Simulation summary

| Formula | Case | Functional | Remark | Removal energy at the easiest site found, with any ligands taken from the surface [eV] |
|---|---|---|---|---|
| Si(110):H (one H atop each top-layer Si atom) at an added H coverage of 4.8 per nm² | removal of one surface atom as SiH3(g), surface area of 1.25 nm² per cell | HSE06//r²SCAN+rVV10 | not checked against measurements; a rebuilt layer, which a real surface needn't reach; an upper bound | 2.63 |